DFT results

Q: What does PBEsol give for the band of the Si-O stretch of OH bonded to Si (2 modes per cell) at the reacting site before the step O-H* + HfCl4 → O-HfCl3* + HCl on α-quartz SiO2(0001) with 9.7 geminal silanols per nm² (slab model with a cell area of 1.4 nm²) (remark: such values missed their lab check in r2SCAN+rVV10)?
A: The mean harmonic wavenumber weighted by IR intensity is 927 cm-1.